r²SCAN+rVV10 gives atomic O adsorbed on amorphous HfO2 with 6.7 OH per nm² (coverage 0.84 per nm²) (remark: one small patch, and a learned potential made the glass; a bond of the surface opens) a deformation energy of the surface of 1.60 eV, an interaction energy of the deformed adsorbate and surface of -4.24 eV, a nonlocal dispersion term of the adsorption energy of -0.11 eV, a zero-point energy change on adsorption of 0.09 eV and a highest harmonic wavenumber of the adsorbate of 905 cm-1. r²SCAN+rVV10 gives SiCl4 adsorbed on Si(100)-(2×1) with one OH and one H per dimer, all OH on the same side of the row (coverage 0.85 per nm², intact) a deformation energy of the surface of 0.02 eV, a deformation energy of the adsorbate of 0.00 eV, an interaction energy of the deformed adsorbate and surface of -0.38 eV, a nonlocal dispersion term of the adsorption energy of -0.26 eV, a zero-point energy change on adsorption of 0.01 eV and a highest harmonic wavenumber of the adsorbate of 611 cm-1. r²SCAN+rVV10 predicts that trimethylaluminum (TMA) adsorbed on clean RuAl(110) (coverage 1.00 per nm², intact) has a deformation energy of the surface of 0.31 eV, a deformation energy of the adsorbate of 2.06 eV, an interaction energy of the deformed adsorbate and surface of -4.52 eV and a nonlocal dispersion term of the adsorption energy of -0.48 eV. r²SCAN+rVV10 predicts that NH2 on unpassivated AlN(10-10) (coverage 1.08 per nm², intact) has a deformation energy of the surface of 1.82 eV, a deformation energy of the adsorbate of 0.02 eV, an interaction energy of the deformed adsorbate and surface of -4.57 eV, a nonlocal dispersion term of the adsorption energy of -0.12 eV, a zero-point energy change on adsorption of 0.21 eV and a highest harmonic wavenumber of the adsorbate of 3538 cm-1. r²SCAN+rVV10 predicts that N,N'-diisopropyl-N'',N''-dimethylguanidine adsorbed on bare Cu(111) (coverage 0.67 per nm², intact) has a deformation energy of the surface of 0.13 eV, a deformation energy of the adsorbate of 0.85 eV, an interaction energy of the deformed adsorbate and surface of -2.41 eV and a nonlocal dispersion term of the adsorption energy of -0.85 eV. r²SCAN+rVV10 predicts that hexafluorobutadiene adsorbed on hydroxylated wurtzite ZnO(10-10), with 3.0 terminal OH, 3.0 bridging OH and 3.0 H2O per nm² (coverage 0.75 per nm², intact) (remark: at best metastable, as a reacted form is lower in r2SCAN+rVV10) has a deformation energy of the surface of 0.02 eV, a deformation energy of the adsorbate of 0.01 eV, an interaction energy of the deformed adsorbate and surface of -0.58 eV and a nonlocal dispersion term of the adsorption energy of -0.33 eV. r²SCAN+rVV10 gives octafluorocyclobutane adsorbed on β-Si3N4(0001) with 6.0 OH and 6.0 NH per nm² (coverage 0.67 per nm², intact) (remark: the surface is metastable, as it has a lower form) a deformation energy of the surface of 0.01 eV, a deformation energy of the adsorbate of 0.02 eV, an interaction energy of the deformed adsorbate and surface of -0.58 eV and a nonlocal dispersion term of the adsorption energy of -0.37 eV. r²SCAN+rVV10 gives SiH2 adsorbed on silanol-terminated α-cristobalite SiO2(101), 4.9 single (non-geminal) silanols per nm² (coverage 0.61 per nm², intact) (remark: at best metastable, as a reacted form is lower in r2SCAN+rVV10) a deformation energy of the surface of 0.43 eV, a deformation energy of the adsorbate of 0.04 eV, an interaction energy of the deformed adsorbate and surface of -1.73 eV, a nonlocal dispersion term of the adsorption energy of -0.13 eV, a zero-point energy change on adsorption of 0.14 eV and a highest harmonic wavenumber of the adsorbate of 2105 cm-1. r²SCAN+rVV10 gives Si2H6 adsorbed on Si0.5Ge0.5(100)-(2×1), with one H on each dimer atom (coverage 0.82 per nm², intact) (remark: one random arrangement of the alloy) a deformation energy of the surface of 0.01 eV, a deformation energy of the adsorbate of 0.05 eV, an interaction energy of the deformed adsorbate and surface of -0.42 eV and a nonlocal dispersion term of the adsorption energy of -0.27 eV. r²SCAN+rVV10 predicts that H on the clean (001) surface of monoclinic ZrO2 (coverage 0.93 per nm²) (remark: the surface is metastable, as it has a lower form) has a deformation energy of the surface of 1.30 eV, an interaction energy of the deformed adsorbate and surface of -3.02 eV, a nonlocal dispersion term of the adsorption energy of -0.05 eV, a zero-point energy change on adsorption of 0.30 eV and a highest harmonic wavenumber of the adsorbate of 3574 cm-1. r²SCAN+rVV10 gives Ti(OEt)4 adsorbed on bare C54-TiSi2(001) (coverage 0.64 per nm², intact) (remark: the thin slab distorts; the surface is metastable, as it has a lower form) a deformation energy of the surface of 0.43 eV, a deformation energy of the adsorbate of 2.76 eV, an interaction energy of the deformed adsorbate and surface of -7.15 eV and a nonlocal dispersion term of the adsorption energy of -0.98 eV. r²SCAN+rVV10 predicts that the SF6 adsorption complex on OH-covered amorphous Al2O3, with 7.2 OH groups/nm² (coverage 0.90 per nm², intact) (remark: one small patch, and a learned potential made the glass; the surface is metastable, as it has a lower form; a bond of the surface opens) has a deformation energy of the surface of -0.01 eV, a deformation energy of the adsorbate of 0.01 eV, an interaction energy of the deformed adsorbate and surface of -0.42 eV and a nonlocal dispersion term of the adsorption energy of -0.27 eV. r²SCAN+rVV10 predicts that hexafluorobutadiene adsorbed on hydroxylated hexagonal La2O3(0001), with 10.0 OH per nm² (coverage 0.83 per nm², intact) (remark: one of several forms of this termination; the surface is metastable, as it has a lower form; a bond of the surface opens) has a deformation energy of the surface of 2.82 eV, a deformation energy of the adsorbate of 4.33 eV, an interaction energy of the deformed adsorbate and surface of -8.87 eV and a nonlocal dispersion term of the adsorption energy of -0.45 eV. r²SCAN+rVV10 predicts that NbCl5 adsorbed on the clean Ru(0001) surface (coverage 0.99 per nm², intact) has a deformation energy of the surface of 0.30 eV, a deformation energy of the adsorbate of 2.68 eV, an interaction energy of the deformed adsorbate and surface of -7.60 eV, a nonlocal dispersion term of the adsorption energy of -0.96 eV, a zero-point energy change on adsorption of 0.01 eV and a highest harmonic wavenumber of the adsorbate of 353 cm-1. r²SCAN+rVV10 predicts that CH4 on mono-Cl-terminated Ge(100)-(2×1), both dimer atoms carrying one Cl each (coverage 0.78 per nm², intact) has a deformation energy of the surface of 0.00 eV, a deformation energy of the adsorbate of 0.00 eV, an interaction energy of the deformed adsorbate and surface of -0.11 eV, a nonlocal dispersion term of the adsorption energy of -0.08 eV, a zero-point energy change on adsorption of 0.02 eV and a highest harmonic wavenumber of the adsorbate of 3153 cm-1. r²SCAN+rVV10 gives aniline adsorbed on bare TiN(100) (coverage 0.86 per nm², intact) a deformation energy of the surface of 0.08 eV, a deformation energy of the adsorbate of 0.04 eV, an interaction energy of the deformed adsorbate and surface of -1.47 eV and a nonlocal dispersion term of the adsorption energy of -0.57 eV.